Computed values

Task: estimate the PBEsol result for a (101) slab of VMn5Ga4 [P4/mmm, tetragonal] (11.1 Å film) (remark: doubtful).
Answer: work function 4.02 eV

Task: estimate the PBEsol result for Zr8ZnCd3O2 [P1, triclinic].
Answer: ΔEf -0.88 eV/atom

Q: What does PBEsol give for MgBeSi2P4 [I-4]?
A: The reciprocal of the direction-averaged inverse hole effective mass is 0.368 m_e.

Q: What does HISS give for a Ca dopant on a Ga site (CaGa) (site 2 of 2) in SrGa4O7 [C2/c, monoclinic] (1 in 8) (remark: doubtful)?
A: The theoretical largest Eg near the Fermi energy is 3.064 eV.

Q: What does HSE06 give for a neutral missing O atom (VO) (site 6 of 8) in CaLa3Ti4O12 [Pm, monoclinic] (40-atom cell, from the pure elements) (remark: doubtful: it includes the strain energy of another functional's geometry)?
A: The E_f is 6.14 eV.

Q: What does MACE-MPA-0 (machine-learned potential) give for La4InTe3 [I4/mmm, tetragonal]?
A: The ΔEf is -1.34 eV/atom.

Task: estimate the PBEsol result for Sr3MgC8 [Cm] (remark: doubtful: the cell and its end members may not have kept one structure).
Answer: energy relative to the composition-weighted average of MgC2 and SrC2 in their C2/m forms 40.28 meV atom⁻¹

Q: What does r²SCAN+SOC give for Ta2S3 [P2_1/m, monoclinic] (remark: doubtful: it includes the strain energy of another functional's geometry)?
A: The ΔEf is -1.17 eV/atom.

Q: What does r²SCAN+rVV10 give for an isolated sheet of CdSn7O8 [Pmm2, orthorhombic] (1 layer)?
A: The average nearest-neighbour interatomic distance is 2.161 Å, the vertical height h between the lowest and highest atoms is 2.523 Å, the a is 4.072 Å and the unit cell dimension b is 14.16 Å.

Task: estimate the r2SCAN result for SrCaCo4GaB3 [C2, monoclinic] (remark: doubtful: the cell and its end members may not have kept one structure).
Answer: energy relative to the composition-weighted average of SrCaCo4Ga4 and SrCaCo4B4 in their F222 forms 64.78 meV atom⁻¹

Task: estimate the r²SCAN+rVV10 result for a neutral missing Mg atom (VMg) (next to 12 Co, 1 Mg and 3 Nb) in Mg3NbCo8 [P3m1, trigonal] (36-atom cell).
Answer: near-Fermi-level density of states (DOS, window half-width ≈ 0.4 eV) 0.820 states/eV per atom, spin polarisation in the vicinity of the Fermi level -46.53 % and largest atomic spin magnetic moment 1.859 μB

Q: What does r2SCAN give for Fe4As4Te3Se [P1, triclinic]?
A: The ΔEf is -0.15 eV/atom.

Task: estimate the MS-PBEl result for a (111) slab of L12 TiAl3 (11.4 Å film).
Answer: near-Fermi-level density of states (DOS, window half-width ≈ 0.2 eV) 0.340 states/eV per atom

Task: estimate the MS1 result for a La dopant on an Y site (LaY) (next to 6 Se) in Y4Se3S [Pm-3m, cubic] (1 in 16) (remark: doubtful: the average over energy may be far from the value at the Fermi level itself, and can even change the other way).
Answer: near-Fermi-level density of states (DOS, window half-width ≈ 0.4 eV) 0.491 states/eV per atom

Q: What does GAM give for a Ge dopant on an Al site (GeAl) in CoAl2S4 [I4_1/amd, tetragonal] (1 in 8) (remark: not the ground state)?
A: The theoretical energy separation between the highest filled and lowest empty states is 0.000 eV.

Task: estimate the PBEsol result for the (100) surface of Y5CS5 [C2/m] (5.7 Å film).
Answer: near-Fermi-level density of states (DOS, window half-width ≈ 0.2 eV) 0.362 states/eV per atom

Task: estimate the HSE06 result for a neutral missing Fe atom (VFe) (site 2 of 2) in YFe6Ga6 [Immm, orthorhombic] (26-atom cell, from the pure elements) (remark: doubtful: it includes the strain energy of another functional's geometry).
Answer: E_f 1.39 eV

Task: estimate the PBEsol+SOC result for Rh4Co [C2/m, monoclinic].
Answer: near-Fermi-level density of states (DOS, window half-width ≈ 0.4 eV) 1.342 states/eV per atom, largest atomic spin magnetic moment 1.664 μB and maximum absolute local orbital moment 0.075 μB

Q: What does PBEsol give for a (100) slab of Ti4Fe [I4/m, tetragonal] (3.5 Å film)?
A: The work function is 3.59 eV.

Task: estimate the r2SCAN result for a neutral missing Zn atom (VZn) (site 3 of 3) in MgCd2Zn3Se6 [Cm, monoclinic] (36-atom cell).
Answer: average displacement of first-nearest-neighbor atoms away from the defect site 0.005 Å and greatest distance moved by any host atom 0.143 Å

Q: What does HSE06 give for HAlTeO5 [C2/c, monoclinic]?
A: The theoretical bandgap energy is 3.63 eV.

Task: estimate the N12-SX result for a (11-20) slab of CsRbY2Se4 [P-6m2, hexagonal] (6.3 Å film).
Answer: electron affinity χ 1.77 eV

Q: What does LDA give for a (100) slab of LaAu2Ag2 [I4/mmm, tetragonal] (8.0 Å film)?
A: The work function is 3.94 eV.

Q: What does HSE12 give for Na2Li2CaBi2 [R-3m, rhombohedral]?
A: The theoretical min. direct gap is 1.123 eV.

Task: estimate the r2SCAN result for an Ag dopant on a Si site (AgSi) in monoclinic Cu2SiS3 (1 in 6).
Answer: a 6.350 Å, unit cell dimension b 11.12 Å, cell length c 6.374 Å, average bond length at the dopant site (4 nearest neighbors) 2.443 Å and relative change in volume per atom 1.840 %

Task: estimate the r²SCAN+D3(BJ) result for an isolated sheet of TaSiTe [P4/nmm, tetragonal] (1 layer).
Answer: average nearest-neighbour interatomic distance 2.663 Å, vertical height h between the lowest and highest atoms 6.811 Å and a 3.514 Å

Task: estimate the BEEF-vdW result for a (110) slab of Co2Pt [I4/mmm, tetragonal] (5.6 Å film).
Answer: work function 5.22 eV

Q: What does r²SCAN+D3(BJ)+SOC give for Cs substituting for Rb in RbHS [R3m] (1 in 12) (remark: doubtful: it includes the strain energy of another functional's geometry)?
A: The substitutional energy is 0.02 eV.

Q: What does HSE06 give for a (010) slab of YHfNi2Al4 [Amm2, orthorhombic] (8.1 Å film)?
A: The near-Fermi-level density of states (DOS, window half-width ≈ 0.2 eV) is 0.403 states/eV per atom.

Q: What does HSE06 give for a Te dopant on a Cu site (TeCu) in wurtzstannite Cu2ZnSiSe4 (1 in 8)?
A: The theoretical energy separation between the highest filled and lowest empty states is 0.000 eV.

Q: What does PBEsol give for the (010) surface of In5Al [Cmmm] (13.2 Å film) (remark: doubtful)?
A: The near-Fermi-level density of states (DOS, window half-width ≈ 0.2 eV) is 0.431 states/eV per atom.

Task: estimate the r²SCAN+D3(BJ) result for Bi substituting for Zn (site 2 of 3) in Zn3Mo2O9 [P21/m] (1 in 6).
Answer: substitutional energy 2.78 eV